First-principles data

Crystal  System  Theory  Remark  Result
breakup of surface-bound CHC into adsorbed CH and a C adatom on the (0001) face of ruthenium already carrying 5.9 iodine atoms per square nanometer  1.02 nm² cell  harmonic transition-state theory on RPBE//rev-vdW-DF2  -  log₁₀ of the forward rate constant k<sub>f</sub> (s⁻¹) at 200 °C 0.9; log₁₀ of the forward rate constant k<sub>f</sub> (s⁻¹) at 300 °C 3.0; log₁₀ of the forward rate constant k<sub>f</sub> (s⁻¹) at 400 °C 4.4; log10 k<sub>b</sub> (s⁻¹ per site, unit coverages) at 300 °C 1.0
dissociation of adsorbed N2H4 into 2 adsorbed NH2 on Rh(111)  -  harmonic transition-state theory on rev-vdW-DF2  this method missed its lab check on barriers  log₁₀ of the forward rate constant k<sub>f</sub> (s⁻¹) at 200 °C 9.8; log₁₀ of the forward rate constant k<sub>f</sub> (s⁻¹) at 300 °C 10.4; log₁₀ of the forward rate constant k<sub>f</sub> (s⁻¹) at 400 °C 10.8; log10 k<sub>b</sub> (s⁻¹ per site, unit coverages) at 300 °C -1.4; log₁₀ of the surface reaction probability per collision from the gas phase at 300 °C 0.0
reaction MoO(PhMe)* → MoO* + PhMe* on Mo(110)  -  harmonic transition-state theory on RPBE//rev-vdW-DF2  the saddle has no imaginary mode on a rigid slab  log₁₀ of the forward rate constant k<sub>f</sub> (s⁻¹) at 200 °C 4.0; log₁₀ of the forward rate constant k<sub>f</sub> (s⁻¹) at 300 °C 5.6; log₁₀ of the forward rate constant k<sub>f</sub> (s⁻¹) at 400 °C 6.7; log10 k<sub>b</sub> (s⁻¹ per site, unit coverages) at 300 °C 6.7
the reaction CH2N* → CH2* + N* on Ir(111)  -  harmonic transition-state theory on rev-vdW-DF2  this method missed its lab check on barriers  log₁₀ of the forward rate constant k<sub>f</sub> (s⁻¹) at 200 °C -3.0; log₁₀ of the forward rate constant k<sub>f</sub> (s⁻¹) at 300 °C -0.1; log₁₀ of the forward rate constant k<sub>f</sub> (s⁻¹) at 400 °C 2.0; log10 k<sub>b</sub> (s⁻¹ per site, unit coverages) at 300 °C 0.1
splitting of CHNH<sub>2</sub>* into NH<sub>2</sub>* and CH* on the C54-TiSi<sub>2</sub>(111) surface with silicon as the outermost layer  -  harmonic transition-state theory on optB88-vdW//rev-vdW-DF2  the same calculation in rev-vdW-DF2 missed its lab check on barriers  log₁₀ of the forward rate constant k<sub>f</sub> (s⁻¹) at 200 °C 2.9; log₁₀ of the forward rate constant k<sub>f</sub> (s⁻¹) at 300 °C 4.7; log₁₀ of the forward rate constant k<sub>f</sub> (s⁻¹) at 400 °C 5.9; log10 k<sub>b</sub> (s⁻¹ per site, unit coverages) at 300 °C -3.7
the reaction MoF2* + H* → MoF* + HF* on Si-terminated hexagonal MoSi2(10-11)  -  harmonic transition-state theory on r2SCAN+rVV10//rev-vdW-DF2  the same calculation in rev-vdW-DF2 missed its lab check on barriers; the saddle is only one stage's, and another may be higher; DFT didn't follow the whole path  log10 of the forward rate constant in s⁻¹ at 200 °C, per site at unit coverages -1.0; log10 of the forward rate constant in s⁻¹ at 300 °C, per site at unit coverages 1.7; log10 of the forward rate constant in s⁻¹ at 400 °C, per site at unit coverages 3.6; log10 k<sub>b</sub> (s⁻¹ per site, unit coverages) at 300 °C 9.1
surface reaction SiH<sub>3</sub>F* → SiH<sub>2</sub>F* + H* on the Si-terminated IrSi(011) surface (axes b < a < c)  -  harmonic transition-state theory on r2SCAN+rVV10//rev-vdW-DF2  the same calculation in rev-vdW-DF2 missed its lab check on barriers; it probably has a faster way to split; DFT didn't follow the whole path; the saddle is mainly another motion than the bond's breaking  log₁₀ of the forward rate constant k<sub>f</sub> (s⁻¹) at 200 °C 11.9; log₁₀ of the forward rate constant k<sub>f</sub> (s⁻¹) at 300 °C 12.0; log₁₀ of the forward rate constant k<sub>f</sub> (s⁻¹) at 400 °C 12.0; log10 k<sub>b</sub> (s⁻¹ per site, unit coverages) at 300 °C -4.2; log₁₀ of the surface reaction probability per collision from the gas phase at 300 °C -0.3
elementary step cyclo[C(CH<sub>2</sub>CH<sub>3</sub>)(SiH<sub>3</sub>)CHCHCHCH]_ads → cyclo[C(CH<sub>2</sub>CH<sub>3</sub>)(SiH<sub>2</sub>)CHCHCHCH]_ads + H_ads at the Si-terminated CoSi<sub>2</sub>(111) surface  -  harmonic transition-state theory on rev-vdW-DF2  this method missed its lab check on barriers  log₁₀ of the forward rate constant k<sub>f</sub> (s⁻¹) at 200 °C 6.6; log₁₀ of the forward rate constant k<sub>f</sub> (s⁻¹) at 300 °C 7.1; log₁₀ of the forward rate constant k<sub>f</sub> (s⁻¹) at 400 °C 7.5; log10 k<sub>b</sub> (s⁻¹ per site, unit coverages) at 300 °C -0.8; log₁₀ of the surface reaction probability per collision from the gas phase at 300 °C -5.3